r²SCAN+rVV10 predicts that the Na_Al defect in cubic AlSb has a minimum Na–Sb interatomic distance in charge state -1 of 2.81 Å, a Δr(Na) from the lattice site, q = -1 of 0.76 Å, a minimum Na–Sb interatomic distance in charge state -2 of 2.74 Å and a Δr(Na) from the lattice site, q = -2 of 0.63 Å.